DFT results

formula & space group & functional & formation energy [eV/atom] \\
\hline
MnScRuO6 & P312 & r²SCAN & -2.16 \\